DFT results

According to DFT (PBE), a two-dimensional structure of ordered HfSe$_{1.5}$S$_{0.5}$ (-0.8% uniaxial strain along the shortest lattice vector) has an EA of 5.01 eV.

According to AM05, a two-dimensional structure of GaSe (biaxial strain ε$_{∥}$ = -1.2%) has an EA of 3.49 eV.